With r2SCAN+rVV10, we obtain for rutile TiO₂ ((101) film clamped to the lattice of WO2, space group P1) (remark: not checked against measurements) a strain energy relative to the stress-free cell of 135.2 meV per formula unit, a mean in-plane stress (positive if tensile) of 11.6 GPa, a strain imposed on the film's plane through the basal lattice constant (positive if tensile) of 6.62 % and a strain imposed on the film's plane through lattice constant c (positive if tensile) of -6.06 %.
With r2SCAN+rVV10, we obtain for a 3-atom W cluster on monolayer MoTe2 (lowest flat-lying form) (remark: the flat form isn't level) a shortest W-W distance within the cluster of 2.21 Å, a shortest distance to a surface Te atom of 2.66 Å, a net Bader charge on the cluster of 0.60 e, a net Hirshfeld spin moment on the cluster of 0.0 μB and an adhesion energy against the free cluster frozen in this shape (positive if bound) of 3.49 eV.
With r2SCAN+rVV10//rev-vdW-DF2, we obtain for the reaction Al(CH3CH(CH2)CH3)2(EtCp)* → Al(CH3CH(CH2)CH3)(EtCp)* + CH3CH(CH2)CH3* on Al-terminated RuAl(100) (remark: the same calculation in rev-vdW-DF2 missed its lab check) an activation barrier from the adsorbed reactant of 0.41 eV and an energy of the transition state relative to the gas-phase reactant of -1.46 eV.
Calculations on a free-standing (100) film of 10 cation layers cut from tetragonal (P42/nmc) Hf0.5Zr0.5O2 (indexed on a 3.6 × 3.6 × 5.2 Å cell, Hf and Zr in alternate planes, bare) with r2SCAN+rVV10 (remark: not checked against measurements; it may have no barrier to the lower form; only metastable) yield a surface energy (mean of both faces) of 1.90 J/m², an energy relative to the bulk monoclinic (P21/c) phase of 535.1 meV per cation, an energy above the lowest structure found for this film of 61 meV per cation and a magnitude of the difference between its faces' vacuum levels of 0.00 eV.